Computed values

A (001) film of Fe (approximately 8 Å thick, with Ni on the outermost Fe sites) was studied in PBEsol (remark: doubtful: the cells may be in different spin or electronic states, so their differences needn't come from the stated change), where its work function equals 4.7 eV.

rhombohedral Cr1 Cu1 S2(11$\bar{2}$0) surface [R3m] (t$_{film}$ = 3.5 Å) was studied in r2SCAN, where its work function equals 5.1 eV.

Within PBE, cubic Pd(001) surface [Fm$\bar{3}$m] (t$_{film}$ = 5.8 Å) is found to have a work function of 5.1 eV. When Pd (Fm-3m) is measured, the work function is 5.12 eV (given as minus the chemical potential of the bulk metal).

Within PBEsol, orthorhombic Si6 V1 W2(001) surface [Immm] (t$_{film}$ = 19.0 Å) is found to have a work function of 4.9 eV.